Calculated properties

the second intermediate in the aqueous cleavage of the Si-Ge bond of SiH(GeH3)F-GeH3 (a cluster model of SiGe) by water (3 further explicit waters, in pure water, associative path; at this point: with the bond broken and a new group on the center) was studied in ωB97M-V/SMD//B3LYP-D4, where its intrinsic atomic orbital charge on the central Si equals 1.31 e, its intrinsic atomic orbital charge on the leaving Ge equals -0.33 e and its Si-O Wiberg bond order (new bond) equals 0.77. the second intermediate in the aqueous cleavage of the Si-Ge bond of SiH(GeH3)2-GeH3 (a cluster model of SiGe) by HF2⁻ (3 further explicit waters, etchant at 1 mol/L, associative path; at this point: with the bond broken and a new group on the center) was studied in ωB97M-V/SMD//B3LYP-D4, where its intrinsic atomic orbital charge on the central Si equals 0.80 e, its intrinsic atomic orbital charge on the leaving Ge equals -0.39 e and its Si-F Wiberg bond order (new bond) equals 0.57. Within ωB97M-V/SMD//B3LYP-D4, the third transition state in the aqueous cleavage of the Si-Si bond of SiH2(OH)-SiH2SiH3 (a cluster model of silicon) by HF2⁻ (3 further explicit waters, etchant at 1 mol/L, associative path; at this point: 2 H transfers) is found to have an intrinsic atomic orbital charge on the central Si of 1.45 e and an intrinsic atomic orbital charge on the leaving Si of -0.19 e.